First-principles data

Task: estimate the r2SCAN result for Ni_{Cu} (site 1 of 2) in Cu2 In2 Pd1 Pt1 Zr2 [P-4m2] (1 in every 8 substituted).
Answer: DOS within ~0.4 eV of E_F 0.429 states/eV per atom

Task: estimate the PBEsol+SOC result for As_{Te} (site 4 of 6) in Bi1 Sb1 Sc2 Te6 [P1] (1 in every 18 substituted) (remark: doubtful: the moment doesn't fit the electron count, so bands are partly filled on this k-mesh).
Answer: net μ_spin per cell 0.631 μ_B, largest single-site spin moment (m_max) 0.131 μ_B and maximum absolute local orbital moment 0.003 μ_B

Q: What does PBEsol give for Ge_{Al} in Al1 Ru4 Ta3 [P4/mmm] (1 in every 4 substituted)?
A: The energy of substitution is 1.07 eV.

Task: estimate the EV93 result for Va_{O}^× (next to 6 Mg) in Co1 Mg6 Ni1 O8 [P4/mmm] (32 atoms/cell) (remark: doubtful: the moment doesn't fit the electron count, so bands are partly filled on this k-mesh).
Answer: net μ_spin per cell 8.407 μ_B and largest single-site spin moment (m_max) 2.497 μ_B

Task: estimate the r2SCAN result for Sb substituting for Al in Ti2AlC MAX phase [P63/mmc] (1 in 8).
Answer: DOS within ~0.4 eV of E_F 0.359 states/eV per atom

Q: What does PET-OMat-S (machine-learned potential) give for Va_{Ir}^× in Ca1 Ir1 Mg4 [Pmma] (24-atom supercell, referenced to the pure elements)?
A: The formation energy E_f is 1.64 eV.

Task: estimate the PBEsol result for Va_{Cu}^× (site 3 of 3) in Cu5 Rh3 [R-3m] (32 atoms/cell).
Answer: DOS within ~0.4 eV of E_F 0.947 states/eV per atom

Task: estimate the HSE06 result for the Ga1 Ge1 La1 Pd2 (100) surface [P4/nmm] (8.6 Å thin film) (remark: doubtful: it includes the strain energy of another functional's geometry).
Answer: surface formation energy 1.18 J m-2